Computed values

## GeO2/Ge(001) interface, O vacancy (charge 0; 2.6 Å into the amorphous GeO2 from the interface; nearest its centre are Ge at 1.5 Å, Ge at 1.6 Å and O at 2.5 Å) in a stack
PBEsol on HSE06 geometries results
remark: atoms' shifts narrowly missed their lab check; one small model of the interface
defect-induced initial-state Ge 2p core-level shift for one atom 1.5 Å from the defect center: 0.08 eV
defect-induced initial-state Ge 2p core-level shift for one atom 1.6 Å from the defect center: 0.03 eV
defect-induced initial-state O 1s core-level shift for one atom 2.5 Å from the defect center: -0.06 eV
defect-induced ΔE_B(O 1s) (initial state, one atom 2.6 Å from the defect center, lower of 2 distinct values there): 0.03 eV
initial-state O 1s BE shift due to the defect for the atom with the higher of 2 distinct values 2.6 Å from its center: 0.28 eV
defect-induced initial-state O 1s core-level shift for one atom 2.8 Å from the defect center: -0.07 eV

## coherent Si0.5Ge0.5/Si(001) heterostructure with Si0.5Ge0.5 strained to the substrate, Ge vacancy (charge -1; spin moment 1 μB; 3.5 Å into the Si0.5Ge0.5 from the interface; nearest its centre are Si at 1.9 Å, Si at 2.0 Å and Ge at 2.0 Å) in a stack
PBEsol on HSE06 geometries results
remark: atoms' shifts narrowly missed their lab check; one small model of the interface
defect-induced initial-state Ge 2p core-level shift for one atom 3.7 Å from the defect center: -0.24 eV
defect-induced initial-state Ge 2p binding-energy shift averaged over 3 atoms 3.8 Å from the defect center: -0.24 eV
defect-induced initial-state Si 2p core-level shift for one atom 3.8 Å from the defect center: -0.25 eV
defect-induced initial-state Si 2p core-level shift for one atom 3.9 Å from the defect center: -0.33 eV
defect-induced initial-state Ge 2p binding-energy shift averaged over 2 atoms 3.9 Å from the defect center: -0.31 eV
defect-induced initial-state Si 2p core-level shift for one atom 4.0 Å from the defect center: -0.35 eV